crystal & symmetry & case & method & S (undoped, T = 600 K, τ⁻¹ ∝ DOS) [μV/K] \\
\hline
Cu2ZnSiTe4 & Pmm2, orthorhombic & temperature: 600 & scattering in proportion to the density of states in r2SCAN with spin-orbit coupling & -30 \\